Computed values

Formula  Case  Method  Remark  Result
complexation equilibrium [Ba(H2O)9]²⁺ + H2PO4⁻ ⇌ [Ba(H2PO4)(H2O)8]⁺ + H2O in water  ligand, in any protonation state: phosphate  ωB97M-V/SMD//B3LYP-D4 with no outer waters  this method missed its lab check; the method's mean absolute error on like measurements is 9.3 log units  log10 of the association constant at 25 °C -0.7; ΔG° of reaction at 25 °C 3.9 kJ/mol
formation of [PtI(H2O)3]⁺ from [Pt(H2O)4]²⁺ and I⁻ in water with loss of H2O  -  ωB97M-V/SMD//B3LYP-D4 with 12 explicit outer waters  this method missed its lab check; the method's mean absolute error on like measurements is 2.5 log units  log10 of the association constant at 25 °C 7.1; ΔG° of reaction at 25 °C -40.3 kJ/mol
formation of [Cr(C2H8NO)(OH)(H2O)4]³⁺ from [Cr(H2O)6]³⁺ and C2H7NO in water with loss of H2O  ligand, in any protonation state: ethanolamine  PBE0-D3(BJ)/SMD//B3LYP-D4 with 12 explicit outer waters  the same calculation in ωB97M-V/SMD missed its lab check; the method's mean absolute error on like measurements is 3.3 log units  log10 of the association constant at 25 °C 2.9
the aqueous equilibrium [Cu(H2O)6]²⁺ + C6H8N3O2⁻ ⇌ [Cu(C6H8N3O2)(H2O)4]⁺ + 2 H2O  ligand, in any protonation state: L-histidinate  ωB97M-V/C-PCM//B3LYP-D4 with no outer waters  the same calculation in ωB97M-V/SMD missed its lab check  log10 of the association constant at 25 °C 24.9
ligand substitution [Ce(H2O)8]³⁺ + C2O4²⁻ → [Ce(C2O4)(H2O)7]⁺ + H2O in water  ligand, in any protonation state: oxalate  ωB97M-V/SMD//B3LYP-D4 with 12 explicit outer waters  this method missed its lab check; the method's mean absolute error on like measurements is 2.5 log units  log10 of the association constant at 25 °C 7.9; ΔG° of reaction at 25 °C -45.2 kJ/mol
the aqueous equilibrium [Pb(H2O)6]²⁺ + HPO4²⁻ ⇌ [Pb(HPO4)(H2O)4] + 2 H2O  ligand, in any protonation state: phosphate  ωB97M-V/C-PCM//B3LYP-D4 with no outer waters  the same calculation in ωB97M-V/SMD missed its lab check  log10 of the association constant at 25 °C 23.3
reaction [La(C2H4NO2)(H2O)8]²⁺ + C2H4NO2⁻ ⇌ [La(C2H4NO2)2(H2O)5]⁺ + 3 H2O in aqueous solution  ligand, in any protonation state: glycinate  ωB97M-V/SMD//B3LYP-D4 with no outer waters  this method missed its lab check; the method's mean absolute error on like measurements is 9.3 log units  log10 of the association constant at 25 °C 9.4; ΔG° of reaction at 25 °C -53.5 kJ/mol
aqueous-phase ligand exchange [Fe(C6H4O2)(H2O)4] + C6H4O2²⁻ → [Fe(C6H4O2)2]²⁻ + 4 H2O  ligand, in any protonation state: catecholate  PBE0-D3(BJ)/SMD//B3LYP-D4 with no outer waters  the same calculation in ωB97M-V/SMD missed its lab check; the method's mean absolute error on like measurements is 10.0 log units  log10 of the association constant at 25 °C 20.6